When the reaction HCOOH* → HCO* + OH* on Ni(111) is calculated with r2SCAN+rVV10//rev-vdW-DF2 (remark: the same calculation in rev-vdW-DF2 missed its lab check), the E_TS − E_IS, with the adsorbed reactant as initial state is 0.52 eV and the E_TS − E(gas-phase reactant) is -0.32 eV.
When lanthanum- and fluorine-doped tetragonal Hf0.5Zr0.5O2 (space group P42/nmc) with La on 12.5% of the cation sites and F on 6.25% of the anion sites (stress-free, Hf14Zr14La4O60F4 SQS supercell, one configuration) is calculated with DFT-LDA (remark: the same calculation in r2SCAN+rVV10 missed its lab check; the tetragonal cell is distorted, and is tetragonal only on average), the energy referenced to the polar Pca21 structure is 4.1 meV per formula unit.
When aqueous [Bi(C2O4)(H2O)6]⁺ (square antiprismatic, singlet, ligand bound by 2 carboxyl O; ligand, in any protonation state: oxalate) is calculated with B3LYP-D4/C-PCM with no outer waters, the length of the shortest bond between Bi and a carboxyl O of the ligand is 2.321 angstrom, the longest Bi–O(carboxyl) bond length is 2.345 angstrom, the shortest Bi–O(aqua) bond length is 2.504 angstrom and the maximum Bi–O(water) bond length is 2.704 angstrom.
We ran PBE0-D3(BJ)//ωB97X-D3(BJ) on the reactant complex of the gas-phase reaction Al(CH3)3 + HOSiH2OSiH2OH → Al(OSiH2OSiH2OH)(CH3)2 + CH4 (singlet; path: proton relay through the neighboring OH; second reactant: a molecular model of a pair of neighbouring silanols; surface modeled: silica) (remark: not checked against measurements) and found that its H − H(separated reactants) at 298 K is -78.0 kJ/mol.
We ran ωB97M-V//ωB97X-D3(BJ) on the gas-phase dissociation MeOCH2CH2OMe⁺ → CH3OCH2CH2O⁺ (as loosely held pieces) + CH3 (parent molecule: 1,2-dimethoxyethane) (remark: not checked against measurements) and found that its E_diss at 0 K is 0.27 eV.
We ran a mean-field microkinetic model on optB88-vdW//rev-vdW-DF2 (worse than guessing on published processes) on Ir growth on Ir(111) by thermal ALD, half-cycle A: IrCl(CO)3, half-cycle B: HCOOH (doses: 10 Pa for 2 s then 100 Pa for 10 s, with 5 s purges) (remark: this model missed its lab check; the model has no sink for the precursor's carbon, so any that stays limits growth; unlimited, CVD-like growth from an endless supply of gas) and found that its net areal density of Ir atoms added per cycle at 300 °C is 41 atoms/nm² and its net areal density of Ir atoms added per cycle at 400 °C is 2000 atoms/nm².
We ran DFT (r2SCAN) on Ga on Al's site at the threading edge (a-type) dislocation in AlN (P63mc) (Burgers vector 1/3⟨11-20⟩, line along [0001], glide plane (1-100), core structure: 4 ring, one defect per 10.0 Å of line) (remark: this method missed its lab check in Si; the clean core has a lower form, which was corrected for; the core shifts or is rebuilt, so it depends on the defects' spacing) and found that its defect–dislocation interaction energy, attraction counted as positive, Fermi energy 0.56 eV above the valence band edge is 0.41 eV and its defect–dislocation interaction energy, attraction counted as positive, Fermi energy 3.09 eV above the valence band edge is 0.65 eV.
We ran RPBE//r2SCAN+rVV10 on the etch step (*Si)3Si• + XeF2(g) → (*Si)3SiF + XeF(g) (the dangling bond taking F from XeF2) on Si(111), with one F on each top Si atom (1.15 nm² cell) (remark: not checked against measurements) and found that its energy of adsorption before the reaction step (negative if bound) is 0.29 eV, its energy of reaction between the separated reactants and the separated products is -2.86 eV, its reaction energy with products still adsorbed, relative to the separated reactants is -2.80 eV and its desorption energy of the product molecule is -0.06 eV.
When the band of the antisymmetric deformation of CH3 bonded to Si (4 modes per cell) at the reacting site after the step N-H* + SiMe3Cl → N-SiMe2Cl* + CH4 on β-Si3N4(0001) with 6.0 NH2 and 6.0 NH per nm² (1.5 nm² cell) is calculated with DFT (PBEsol) (remark: not checked against measurements; the product may have lower forms), the absolute IR intensity A per cell (E-field perpendicular to the surface) is 7.5 km/mol.
We ran RPBE//rev-vdW-DF2 on the elementary step CH3C(C)N* → CH3CC* + N* at the Al/Ni-terminated (110) surface of NiAl (remark: not checked against measurements) and found that its Δ_rE for separately adsorbed species is 0.15 eV.
We ran r2SCAN+rVV10 on AlMe3 adsorbed on fluorinated α-Al2O3(0001), with 15.3 bridging F per nm² (molecular adsorption, coverage 0.73 nm⁻²) and found that its Bader charge on the adsorbate (net, positive for electron loss) is 0.03 e and its adsorption-induced vacuum level shift is 0.13 eV.
When Gd on Cd's site in wurtzite CdSe (P63mc) is calculated with hybrid DFT (HSE06), the r_min(Gd–Se), charge state q = +1 is 2.75 angstrom and the Δr(Gd) from the lattice site, q = +1 is 0.07 angstrom.
When Hf0.5Zr0.5O2, polar orthorhombic phase (Pca21) (epitaxial constraint: polar phase (111), biaxial strain +2%, orientation of lowest energy for this phase, 1 SQS, Hf16Zr16O64) is calculated with DFT (r2SCAN) (remark: not checked against measurements), the film energy relative to the polar orthorhombic phase (Pca2_1) film is 0.0 meV per formula unit.
We ran scalar-relativistic MP2 on an isolated neutral Ca–Sc atom pair (head-on approach along the lowest potential curve found, at the stated c.m. energy) (remark: not checked against measurements; less sure, as one determinant describes the pair poorly) and found that its classical turning point at 3 eV is 2.170 angstrom.
We ran PBE0-D3(BJ)/SMD//B3LYP-D4 on the aq. reaction producing SiH2F(OH) + PH3 from HF + SiH2(OH)(PH2) (1 molar in pure water, molecules treated as undissociated, explicit solvent omitted) (remark: checked against only a few measurements; the continuum hydrates HF too weakly) and found that its reaction free energy at 25 °C is -104.7 kJ/mol.
We ran LAK on r2SCAN geometries on a Ga atom (neighbours O at 1.85, 1.86 and 1.92 Å; nearest metal Ga at 3.02 Å; 1.77 Å from the defect) with the most spin in its sphere at an O vacancy (charge +1; the missing O was bonded to 2 Ga and 2 Zn; nearest metals Ga at 1.8 Å, Zn at 2.1 Å, Ga at 2.4 Å, Zn at 2.5 Å and Ga at 3.4 Å) in amorphous Ga-Zn-O with Ga:Zn = 2:1 (remark: not checked against measurements; a learned potential made the glass; the isotropic part lacks core polarization; this form is never the stable one in HSE06) and found that its isotropic hyperfine coupling a_iso of gallium-69 is 3176 MHz, its ⁶⁹Ga hyperfine tensor eigenvalue closest to zero is 3093 MHz, its gallium-69 principal hyperfine parameter A of intermediate magnitude is 3093 MHz and its largest-magnitude ⁶⁹Ga A-tensor principal component is 3341 MHz.